- MgY2Rh [P4/mmm], Ca substituting for Mg, 1 in 8: r²SCAN+rVV10+SOC (remark: doubtful: it includes the strain energy of another functional's geometry) substitution energy 0.81 eV
- Hf-Mn-In compound HfMn4In [No. 216], neutral In vacancy defect, 24-atom supercell, elemental reference states: r2SCAN meta-GGA (remark: doubtful) defect formation energy 3.28 eV
- stage-1 LiC6 (10-10), 3.7 Å slab: DFT-LDA (remark: doubtful: it includes the strain energy of another functional's geometry) surface energy 4.02 J/m2
- Mo-Cr compound Mo4Cr3 [No. 65], W substitutional on Mo (14-fold site), site fraction 1/16: r²SCAN+SOC density of states within about 0.4 eV of the Fermi level 0.883 states/eV per atom